Calculated properties

According to BEEF-vdW, BaIrRhB$_2$ in F222, no. 22 has an average volume per atom of 17.8 Å³/atom.

At the DFT-PBEsol level, WCu$_2$Ni in P4/mmm, no. 123 shows an average volume per atom of 12.4 Å³/atom.

According to DFT-HSE06, CoPt$_2$ in Immm, no. 71 has a N(E) within ~0.2 eV of E$_F$ of 0.424 states/eV per atom, a degree of spin polarisation around E$_F$ of -13.69 % and a maximum spin magnetic moment on a single atom of 2.451 μ_B.

At the PET-MAD-S 1.6 (machine-learned potential) level, PtAg5 in P-62m shows a formation energy of 0.00 eV/atom.

At the PBEsol+DMFT level, Pt3Ni2Au in P4/mmm (at 10 GPa) shows a calculated energy band gap of 0.00 eV.

According to r2SCAN+SOC, Sn$_7$S$_2$Se$_2$Te$_3$ in C2/m, no. 12 (remark: doubtful: it includes the strain energy of another functional's geometry) has a formation energy of -0.32 eV/atom.

According to DFT-r2SCAN, Y$_3$ScO$_6$ in R-3, no. 148 (+2% axial strain along [11-20] at fixed cross-section) has an average nearest-neighbour interatomic distance of 2.163 Å, a distance from scandium to the closest atom in its first coordination shell of 2.112 Å and a largest Sc–ligand distance in the first coordination shell of 2.168 Å.

At the r2SCAN+rVV10 level, SnClI in Pnma, no. 62 shows an average volume per atom of 31.6 Å³/atom.

According to DFT-PBEsol, AgInGa$_2$ in Pmm2, no. 25 has a shear modulus (VRH average) of 5.37 GPa, a Hill-averaged Young's modulus of 15.67 GPa, a Poisson's ratio (Voigt–Reuss–Hill average) of 0.459, a polycrystalline longitudinal sound velocity of 2.995 km s⁻¹, a S-wave velocity of the polycrystalline material of 0.823 km s⁻¹ and a Debye temperature derived from elastic moduli of 104.8 K.

At the SevenNet-l3i5 (machine-learned potential) level, Sb$_2$Al$_2$N$_3$P in P3m1, no. 156 (remark: doubtful: it relaxed to a cell whose proportions differ from the given one's by over 8%) shows an average volume per atom of 15.2 Å³/atom.

At the DFT-r2SCAN level, ScCuCoGa in F-43m, no. 216 (using the ScIrCoGa cell parameters) shows an average nearest-neighbour interatomic distance of 2.637 Å and a mean Cu-site bond distance (CN = 8) of 2.637 Å.

According to DFT-PBEsol, Ti$_4$Ru$_3$Cu in Pmmm, no. 47 (remark: without LO-TO splitting) has a highest phonon wavenumber at q = 0 (without LO–TO splitting) of 300 cm-1.

According to DFT-r2SCAN, YZrIn in I4mm, no. 107 has a N(E) within ~0.2 eV of E$_F$ of 0.714 states/eV per atom, a mean Fermi velocity ⟨v$_F$⟩ of 3.796 10⁵ m/s, a polarization-averaged intraband plasma energy of 3.694 eV, an in-plane Drude plasma frequency of 4.167 eV, a free-carrier plasma energy in the c direction of 2.493 eV and an orientationally averaged ρλ figure of merit of 16.75 10⁻¹⁶ Ω m².

According to GFN1-xTB (tight binding), ordered In$_{0.25}$Ga$_{0.25}$Al$_{0.5}$P in R3m has an average volume per atom of 22.7 Å³/atom.

According to DFT-HSE06, Sc$_3$Si$_5$ in P-62m, no. 189 has a N(E) within ~0.2 eV of E$_F$ of 0.297 states/eV per atom, a shear modulus (VRH average) of 82.73 GPa, a Hill-averaged Young's modulus of 196.8 GPa, a single-crystal elastic constant C11 of 217.9 GPa, a single-crystal elastic constant C12 of 54.17 GPa and a single-crystal elastic constant C13 of 54.17 GPa.

According to AM05, Na$_2$GeBr$_2$Cl$_2$ in Cmmm, no. 65 (uniaxially strained by +3% along [010]) (remark: doubtful) has an average ε$_∞$ of 3.457 and a polarization-averaged long-wavelength refractive index of 1.859.

At the rVV10 level, Sn$_3$WS$_2$Se$_3$ in P3m1, no. 156 shows a B$_0$ of 34 GPa.

According to N12, Li$_3$Ag$_2$HgAt$_6$ in P31m, no. 157 has an average volume per atom of 39.2 Å³/atom.

At the r2SCAN+D3(BJ)-ATM level, Lu$_2$InGaN$_4$ in Amm2, no. 38 shows a softest optical mode frequency at q = 0 (negative if unstable) of 70.89 cm-1, an average ε$_∞$ of 6.286 and a polarization-averaged long-wavelength refractive index of 2.507.

At the SCAN+rVV10 level, GeBiSe$_3$ in P-31m, no. 162 shows a directionally averaged hole effective mass (harmonic mean) of 0.312 m0.

At the evGW0@PBEsol level, PbBr3 in C2/m shows a calculated energy band gap of 3.46 eV.

At the r2SCAN+SOC level, BaGa2Te4 in Cccm shows a directionally averaged hole effective mass (harmonic mean) of 0.606 m0.

According to MACE-MPA-0 (machine-learned potential), Y$_3$RhZn$_2$ in P4/mmm, no. 123 has a formation energy of -0.54 eV/atom.

At the DFT-HSE06 level, CsRbLi$_4$AsP in Pmm2, no. 25 shows a crystal density of 2.911 g/cc, an average nearest-neighbour interatomic distance of 2.756 Å, a lattice constant a of 4.407 Å, a length of lattice vector b of 6.927 Å, a length of lattice vector c of 6.577 Å and a mean separation ⟨d⟩ between arsenic and its 6 closest neighbors of 2.597 Å.